compound & symmetry & system & theory & migration barrier for Na by vacancies along the easiest path [eV] \\
\hline
Na2CdO2 & Pbcn & ion: Na, by: vacancy, directions: 1 & r²SCAN (on a learned potential's structures, which DFT didn't relax again where its forces were small, with any size correction from that potential's own relaxations) & 0.18 \\